1. amorphous In-Zn mixed oxide with a molar In-to-Zn ratio of 2:1, H atom (neighbours In at 1.82 Å (which has 5 O), In at 1.87 Å (5 O); nearest O at 2.56 and 2.72 Å) at interstitial H (charge -1; as H on metal; nearest metals In at 1.8 Å, In at 1.9 Å, Zn at 2.6 Å, In at 3.2 Å and Zn at 3.5 Å): HSE06 on r²SCAN geometries (remark: such values missed their lab check, which had only other elements; a learned potential made the glass; usually not the lowest form at this charge) C_Q (e²qQ/h) of ²H 0.080 MHz, ηQ 0.11